Computed values

Formula & System & Theory & Remark & Result \\
\hline
initially bare Si(100), with buckled dimers (p(2×2)), then modified (added Cl: 8.5 per nm²) & recoil ejection of SiCl2 from the surface, kick along the outward normal to the group SiCl2 as a whole, which has 2 Si-Si bonds to the surface and whose Si lies 3.57 Å below the highest atom, 1.18 nm² cell at 0 K & r²SCAN & Bader's method divides the host's own bonds unreliably & net Bader charge of the kicked silicon atom prior to recoil 1.15 e; average net atomic charge (Bader) per Si atom bonded to it before the recoil is applied 0.07 e \\
H-terminated Si$_{0.5}$Ge$_{0.5}$(100)-(2×1), one H per dimer atom, with added O at 3.3 nm⁻² & recoil ejection of SiH from the surface, SiH pushed outward along the surface normal as a whole, 1 Si-Ge and 2 Si-O bonds to the substrate, Si 1.36 Å under the highest atom, 1.22 nm² surface cell, 0 K & r²SCAN & Bader's method divides the host's own bonds unreliably & net Bader charge of the kicked silicon atom prior to recoil 2.39 e; average net atomic charge (Bader) per Ge atom bonded to it before the recoil is applied 0.06 e \\